Computed values

| Formula | Symmetry | System | Functional | Remark | Result |
|---|---|---|---|---|---|
| amorphous Si3N4 surface with 4.3 NH2 nm⁻² and 4.3 NH nm⁻² | - | reaction Ru(tmm)(CO)3 → Ru(tmm)(CO)2* + CO (Ru(tmm)(CO)3 = tricarbonyl(trimethylenemethane)ruthenium) at a full inhibitor layer of 2,2,6,6-tetramethyl-3,5-heptanedione (enol) (bound by Hthd + NH2* → C11H19O2* + NH3; 1.7 per nm²), less one molecule per cell,, 1.16 nm² slab cell, gas phase at 10 Pa | transition-state theory on r²SCAN+rVV10 | not checked against measurements; its edge-sharing tetrahedra may be unusually reactive; one patch of a glass that a learned potential made; the reference layer relaxed to a lower form; the slab has a lower form; with estimated vibrations | log10 of the rate coefficient for desorption of the gaseous product in s⁻¹ at 250 °C 12.6; log10 of the reaction probability at 250 °C -16.0 |
| ordered Hf0.5Zr0.5O2 | P-1, no. 2 | Cu substitutional on Zr, alloy with ordered site occupancies | r²SCAN with HSE06 band edges | less sure for a partly filled d or f shell; the host's gap may be too narrow; this method missed its lab check | trap level Et − Ev (2+/1+) 0.65 eV; trap depth Ec − Et (2+/1+) 4.73 eV; trap level Et − Ev (1+/1−) 0.82 eV; trap depth Ec − Et (1+/1−) 4.56 eV; trap level Et − Ev (1−/2−) 1.89 eV; trap depth Ec − Et (1−/2−) 3.49 eV |